PBE+D3(BJ) run on AgZn (#12) (remark: doubtful: it includes the strain energy of another functional's geometry) finished: ΔE_mix vs. P63/mmc Zn and P63/mmc Ag = -60.80 meV per atom
r²SCAN run on AgZn7 (#187) (remark: doubtful: the cell and its end members may not have kept one structure) finished: ΔE_mix vs. P63/mmc Zn and P63/mmc Ag = -17.55 meV per atom
r²SCAN run on Ag5Zn3 (#38) (remark: doubtful: the cell and its end members may not have kept one structure) finished: ΔE_mix vs. P63/mmc Zn and P63/mmc Ag = -17.85 meV per atom